First-principles data

The reaction AlCl3 → AlCl2* + Cl* (dissociative adsorption) on bare anatase TiO₂(101) (computational cell spanning 1.16 nm^2) was studied in rev-vdW-DF2//r2SCAN+rVV10 (remark: not checked against measurements), where its adsorption energy E_ads of the reactant (negative = exothermic) equals -2.41 eV, its reaction energy ΔE (separated reactants → product) equals -2.27 eV and its ΔE from the isolated reactants to the product at the lowest-energy site found equals -2.44 eV.
Within rev-vdW-DF2//r2SCAN+rVV10, the ligand transfer F* + CF3COOH → CF3COO* + HF, which hands CF3COO to a top La atom (originally bonded to 9 F) on LaF₃ (0001) surface (in-plane supercell area: 1.33 nm2) (remark: not checked against measurements) is found to have an E_ads before reaction (negative = bound) of -0.92 eV, a ΔE (separated reactants → separated products) of -0.15 eV, a reaction energy before product desorption, relative to the separated reactants of -0.77 eV and an E_des of the gaseous product of 0.62 eV.
Within r2SCAN+rVV10, the reaction O-WF5* + MeNH2 → O-WF4(NHMe)* + HF (co-reactant's ligand exchange; following O-H* + WF6 → O-WF5* + HF; the grafted W is bonded to one O of the surface) on α-cristobalite SiO₂(101) with a single-silanol density of 4.9 nm⁻² (computational cell spanning 1.63 nm^2) (remark: not checked against measurements) is found to have an adsorption energy E_ads of the reactant (negative = exothermic) of -1.10 eV, a reaction energy with reactants and products at infinite separation of 0.01 eV, a ΔE (separated reactants → adsorbed products, before desorption) of -0.51 eV and a gaseous product desorption energy of 0.52 eV.
Within r2SCAN+rVV10, the ligand transfer O* + TiF4 → O-TiF3* + F*, which hands F to a top Ga atom (originally bonded to 3 O) on bare (010) face of beta-phase Ga₂O₃ (in-plane supercell area: 1.37 nm2) (remark: not checked against measurements; the surface is metastable, as it has a lower form) is found to have an E_ads before reaction (negative = bound) of -3.16 eV and a reaction energy relative to the separated reactants of -3.19 eV.